{"formula": "reaction Ir(MeCp)(chd)* → Ir(chd)* + (MeCp)* on Ir(111) precovered with 1.2 (MeCp) per nm²", "case": "1.61 nm² cell, chd: 1,3-cyclohexadiene", "xc": "harmonic transition-state theory on r2SCAN+rVV10//rev-vdW-DF2", "remark": "the same calculation in rev-vdW-DF2 missed its lab check on clean surfaces' barriers; the path may rise further; any barrier to entering the layer is left out; only an estimate, as no saddle converged; may be too fast, as any rise to the separated fragments isn't counted", "log10 of the reaction probability per collision from the gas (300 °C, if the layer doesn't block it)": -3.3}
{"formula": "the reaction MoCl5* → MoCl4* + Cl* on Mo(110) precovered with 8.0 Cl per nm²", "case": "1.12 nm² cell", "xc": "harmonic transition-state theory on r2SCAN+rVV10//rev-vdW-DF2", "remark": "the same calculation in rev-vdW-DF2 missed its lab check on clean surfaces' barriers; the barrier may be too high, as the path starts above the reactants' lowest state; the layer rearranges into a higher form than its reference, and a lower one may exist; the barrier may be too low, as DFT didn't follow the whole path; any barrier to entering the layer is left out", "log10 of the reaction probability per collision from the gas (300 °C, if the layer doesn't block it)": 0.0}
{"formula": "reaction Ru(cymene)(chd)* → Ru(cyclo[CH2CHCHCHCHCH])(cymene)* + H* on Ru(0001) precovered with 10.1 H per nm²", "case": "1.59 nm² cell, chd: 1,3-cyclohexadiene, cymene: p-cymene", "xc": "harmonic transition-state theory on rev-vdW-DF2", "remark": "this method missed its lab check on clean surfaces' barriers; the search may have missed a lower arrangement of the layer; any barrier to entering the layer is left out; may be too fast, as any rise to the separated fragments isn't counted", "log10 of the reaction probability per collision from the gas (300 °C, if the layer doesn't block it)": 0.0}
{"formula": "O–O bond cleavage (O2* → 2 O*) on Rh(111) at a Cp precoverage of 1.9 per nm²", "case": "A = 1.57 nm²", "xc": "harmonic transition-state theory on rev-vdW-DF2", "remark": "this method missed its lab check on clean surfaces' barriers; any barrier to entering the layer is left out", "log10 of the reaction probability per collision from the gas (300 °C, if the layer doesn't block it)": 0.0}
{"formula": "dissociation of adsorbed SiH3N(CH3)2 into adsorbed SiH2N(CH3)2 and H on CH2CHCH2-precovered Ni/Si-terminated NiSi(111) (1.7 CH2CHCH2/nm²)", "case": "A = 1.16 nm²", "xc": "harmonic transition-state theory on RPBE//rev-vdW-DF2", "remark": "may be too fast, as any rise to the separated fragments isn't counted", "log10 of the reaction probability per collision from the gas (300 °C, if the layer doesn't block it)": -9.4}
{"formula": "reaction Cu(hfac)(vtms)* → Cu(vtms)* + hfac* on Al-terminated θ-CuAl2(001) precovered with 5.5 CH3 per nm²", "case": "1.83 nm² cell, hfac: hexafluoroacetylacetonate, vtms: vinyltrimethylsilane, SiC5H12", "xc": "harmonic transition-state theory on rev-vdW-DF2", "remark": "this method missed its lab check on clean surfaces' barriers; the surface itself rearranges; the layer rearranges into a higher form than its reference, and a lower one may exist; may be too fast, as any rise to the separated fragments isn't counted", "log10 of the reaction probability per collision from the gas (300 °C, if the layer doesn't block it)": 0.0}
{"formula": "the reaction Ni(tmeda)Cl2* → Ni(CH3N(CH2)CH2CH2N(CH3)CH3)Cl2* + H* on Al/Ni-terminated NiAl(110) precovered with 12.2 Al per nm²", "case": "1.64 nm² cell, tmeda: tetramethylethylenediamine", "xc": "harmonic transition-state theory on r2SCAN+rVV10//rev-vdW-DF2", "remark": "the same calculation in rev-vdW-DF2 missed its lab check on clean surfaces' barriers; only an estimate, as no saddle converged; may be too fast, as any rise to the separated fragments isn't counted; may be bound too weakly, as this method favours another spin", "log10 of the reaction probability per collision from the gas (300 °C)": 0.0}
{"formula": "reaction Co(CO)3(NO)* → Co(CO)3* + NO* on Si-terminated CoSi2(111) precovered with 3.6 CO per nm²", "case": "A = 1.12 nm²", "xc": "harmonic transition-state theory on RPBE//rev-vdW-DF2", "remark": "the path may rise further; only an estimate, as no saddle converged; may be too fast, as any rise to the separated fragments isn't counted", "log10 of the reaction probability per collision from the gas (300 °C, if the layer doesn't block it)": -20.5}